First-principles data

- cubic SrTiO3 (Pm-3m) doped with Zr on 12.5% of the Ti sites (2.1×10²¹ cm⁻³), regularly spaced neutral dopants, constrained to the pristine r2SCAN cell, no SO coupling: TASK on r2SCAN geometries (remark: not checked against measurements; forms that distort the whole host were lower) band velocity relative to the undoped band's (corrected for the array's band folding, conduction band, at the level that one electron per dopant would reach) 0.98, spectral weight kept by the unfolded band (conduction band, at the level that one electron per dopant would reach) 95 %, share of the band on Zr (conduction band, at the level that one electron per dopant would reach) 4.1 %, share of the band on the replaced atom before doping (conduction band, at the level that one electron per dopant would reach) 12 %
- R3m-phase InGaZnO4 doped on the Zn site at B/(B + Zn) = 11.1 at.% (1.4×10²¹ B atoms/cm³), Ga and Zn on separate crystal planes, periodically arranged neutral dopants, cell fixed to the undoped r2SCAN one, site point group m, spin-orbit interaction omitted: HSE06 on r2SCAN geometries (remark: not checked against measurements; another form is close in energy, and other methods may prefer it) band velocity relative to the undoped band's (corrected for the array's band folding, at the Fermi surface) 1.01, spectral weight kept by the unfolded band (at the Fermi surface) 94 %, share of the band on B (at the Fermi surface) 0.4 %, share of the band on the replaced atom before doping (at the Fermi surface) 0.9 %
- InGaZnO4 (R3m) containing 1.4×10²¹ cm⁻³ of I_O defects (2.78% of O sites), Ga–Zn layer-segregated crystal, periodically repeated neutral dopant, site next to 1 Ga and 3 Zn, fixed undoped r2SCAN cell, no spin–orbit coupling: LAK on r2SCAN geometries (remark: not checked against measurements) band velocity relative to the undoped band's (corrected for the array's band folding, at the Fermi surface) 1, spectral weight kept by the unfolded band (at the Fermi surface) 92 %, share of the band on I (at the Fermi surface) 1.6 %, share of the band on the replaced atom before doping (at the Fermi surface) 1.2 %
- Zn2SnO4 (P4122) with Ce replacing 12.5% of the Zn atoms, i.e. 3.1×10²¹ Ce atoms per cm³, periodically repeated neutral dopants, site with 4 O neighbors, r2SCAN lattice constants of the pristine host, no SOC: r2SCAN meta-GGA (remark: not checked against measurements) band velocity relative to the undoped band's (corrected for the array's band folding, at the Fermi surface) 0.97, spectral weight kept by the unfolded band (at the Fermi surface) 80 %, share of the band on Ce (at the Fermi surface) 8.0 %, share of the band on the replaced atom before doping (at the Fermi surface) 3.3 %
- Se-doped InGaZnO4 (R3m, 1.56% of O sites, 7.7×10²⁰ cm⁻³), Ga and Zn separated into different layers, periodic neutral dopants, 1Ga+3Zn neighbor site, undoped r2SCAN lattice parameters, site sym. 3m, w/o SOC: LAK on r2SCAN geometries (remark: not checked against measurements; another form is close in energy, and other methods may prefer it) band velocity relative to the undoped band's (corrected for the array's band folding, conduction band, at the level that one electron per dopant would reach) 1.02, spectral weight kept by the unfolded band (conduction band, at the level that one electron per dopant would reach) 97 %, share of the band on Se (conduction band, at the level that one electron per dopant would reach) 1.2 %, share of the band on the replaced atom before doping (conduction band, at the level that one electron per dopant would reach) 0.7 %
- B-substituted Si3Ge (P-4m2, 1.04% of Si atoms replaced, dopant density 3.8×10²⁰ cm⁻³), ordered alloy, neutral dopants repeated periodically, site with 4 Si neighbors, r2SCAN lattice constants of the undoped host, site symmetry -42m, SOC neglected: r2SCAN meta-GGA (remark: not checked against measurements; another form is close in energy, and other methods may prefer it) band velocity relative to the undoped band's (corrected for the array's band folding, at the Fermi surface) 1, spectral weight kept by the unfolded band (at the Fermi surface) 99 %, share of the band on B (at the Fermi surface) 1.1 %, share of the band on the replaced atom before doping (at the Fermi surface) 0.7 %
- In2O3 in the Ia-3 structure with 1.56% substitution of In by Bi (4.8×10²⁰ cm⁻³), charge-neutral periodic doping, site bonded to 6 oxygen atoms, cell fixed to the undoped r2SCAN lattice, dopant site symmetry -3, no spin-orbit interaction: TASK on r2SCAN geometries (remark: not checked against measurements; another form is close in energy, and other methods may prefer it) band velocity relative to the undoped band's (corrected for the array's band folding, conduction band, at the level that one electron per dopant would reach) 0.96, spectral weight kept by the unfolded band (conduction band, at the level that one electron per dopant would reach) 92 %, share of the band on Bi (conduction band, at the level that one electron per dopant would reach) 0.9 %, share of the band on the replaced atom before doping (conduction band, at the level that one electron per dopant would reach) 0.9 %
- Ru-doped 2H-MoS2 (P63/mmc) with 4.17% of Mo sites substituted (7.7×10²⁰ cm⁻³), bulk layered crystal, periodic neutral dopants, undoped r2SCAN+rVV10 lattice, site symmetry mm2, no SOC: HSE06 on r2SCAN+rVV10 geometries (remark: not checked against measurements; another form is close in energy, and other methods may prefer it) band velocity relative to the undoped band's (corrected for the array's band folding, conduction band, at the level that one electron per dopant would reach) 0.87, spectral weight kept by the unfolded band (conduction band, at the level that one electron per dopant would reach) 80 %, share of the band on Ru (conduction band, at the level that one electron per dopant would reach) 2.5 %, share of the band on the replaced atom before doping (conduction band, at the level that one electron per dopant would reach) 2.9 %
- antimony-doped Ga2O3 in the α (R-3c) phase (Sb on 6.25% of Ga sites, 2.6×10²¹ Sb atoms per cm³), regularly spaced neutral dopants, constrained to the pristine r2SCAN cell, no SO coupling: LAK on r2SCAN geometries (remark: not checked against measurements) band velocity relative to the undoped band's (corrected for the array's band folding, conduction band, at the level that one electron per dopant would reach) 0.91, spectral weight kept by the unfolded band (conduction band, at the level that one electron per dopant would reach) 70 %, share of the band on Sb (conduction band, at the level that one electron per dopant would reach) 11 %, share of the band on the replaced atom before doping (conduction band, at the level that one electron per dopant would reach) 3.3 %
- HfS2 (P-3m1) with V on 11.1% of the Hf sites (1.7×10²¹ cm⁻³), bulk layered crystal, periodic array of neutral dopants, at the undoped r2SCAN+rVV10 lattice, no spin-orbit coupling: HSE06 on r2SCAN+rVV10 geometries (remark: not checked against measurements) band velocity relative to the undoped band's (corrected for the array's band folding, conduction band, at the level that one electron per dopant would reach) 0.84, spectral weight kept by the unfolded band (conduction band, at the level that one electron per dopant would reach) 63 %, share of the band on V (conduction band, at the level that one electron per dopant would reach) 33 %, share of the band on the replaced atom before doping (conduction band, at the level that one electron per dopant would reach) 8.3 %
- β-Ga2O3 (C2/m) with substitutional Pb_Ga at a concentration of 3.2×10²¹ cm⁻³ (8.33% of Ga sites), r2SCAN cell dimensions of the dopant-free crystal, periodic neutral dopants on 6-coordinate sites with O ligands, local point group m, spin-orbit effects excluded: TASK on r2SCAN geometries (remark: not checked against measurements; its carriers are neither clearly free nor bound) band velocity relative to the undoped band's (corrected for the array's band folding, conduction band, at the level that one electron per dopant would reach) 0.92, spectral weight kept by the unfolded band (conduction band, at the level that one electron per dopant would reach) 72 %, share of the band on Pb (conduction band, at the level that one electron per dopant would reach) 4.3 %, share of the band on the replaced atom before doping (conduction band, at the level that one electron per dopant would reach) 4.1 %
- InGaZnO4 (R3m) with Zr on 4% of the Zn sites (4.9×10²⁰ cm⁻³), crystal with Ga and Zn in separate layers, periodic array of neutral dopants, at the undoped r2SCAN lattice, no spin-orbit coupling: LAK on r2SCAN geometries (remark: not checked against measurements) band velocity relative to the undoped band's (corrected for the array's band folding, at the Fermi surface) 1, spectral weight kept by the unfolded band (at the Fermi surface) 98 %, share of the band on Zr (at the Fermi surface) 0.2 %, share of the band on the replaced atom before doping (at the Fermi surface) 0.3 %
- MgZnO2(Pmc21):Hf_Zn 6.25%, 1.3×10²¹ cm⁻³, ordered alloy supercell, periodic charge-neutral doping, pristine r2SCAN lattice constants, SOC not included: TASK on r2SCAN geometries (remark: not checked against measurements) band velocity relative to the undoped band's (corrected for the array's band folding, conduction band, at the level that one electron per dopant would reach) 0.92, spectral weight kept by the unfolded band (conduction band, at the level that one electron per dopant would reach) 69 %, share of the band on Hf (conduction band, at the level that one electron per dopant would reach) 1.8 %, share of the band on the replaced atom before doping (conduction band, at the level that one electron per dopant would reach) 2.1 %
- F-43m ZnTe with [Sb_Te] = 1.1×10²¹ cm⁻³ (6.25% of Te sites), neutral dopant repeated periodically, cell clamped at the dopant-free r2SCAN+rVV10 lattice, SO coupling ignored: TASK on r2SCAN geometries (remark: not checked against measurements; the mass is rough, as the band is strongly mixed) band velocity relative to the undoped band's (corrected for the array's band folding, at the Fermi surface) 1.02
- anatase TiO2 (I41/amd) doped with Ta on 1.56% of the Ti sites (4.6×10²⁰ cm⁻³), regularly spaced neutral dopants, constrained to the pristine r2SCAN cell, no SO coupling: LAK on r2SCAN geometries (remark: not checked against measurements) band velocity relative to the undoped band's (corrected for the array's band folding, at the Fermi surface) 1, spectral weight kept by the unfolded band (at the Fermi surface) 99 %, share of the band on Ta (at the Fermi surface) 0.5 %, share of the band on the replaced atom before doping (at the Fermi surface) 1.5 %
- GaP (F-43m) with In on 3.12% of the Ga sites (7.7×10²⁰ cm⁻³), periodic array of neutral dopants, at the undoped r2SCAN lattice, no spin-orbit coupling: HSE06 on r2SCAN geometries (remark: not checked against measurements) band velocity relative to the undoped band's (corrected for the array's band folding, conduction band, at the level that one electron per dopant would reach) 1, spectral weight kept by the unfolded band (conduction band, at the level that one electron per dopant would reach) 98 %, share of the band on In (conduction band, at the level that one electron per dopant would reach) 1.7 %, share of the band on the replaced atom before doping (conduction band, at the level that one electron per dopant would reach) 1.9 %
- Te-substituted Si3Ge (P-4m2, 0.521% of Si atoms replaced, dopant density 1.9×10²⁰ cm⁻³), ordered-alloy crystal, periodically repeated neutral dopant, C2v site next to 2 Si and 2 Ge, fixed undoped r2SCAN cell, no spin–orbit coupling: LAK on r2SCAN geometries (remark: not checked against measurements; another form is close in energy, and other methods may prefer it) band velocity relative to the undoped band's (corrected for the array's band folding, at the Fermi surface) 0.92, spectral weight kept by the unfolded band (at the Fermi surface) 75 %, share of the band on Te (at the Fermi surface) 5.4 %, share of the band on the replaced atom before doping (at the Fermi surface) 0.4 %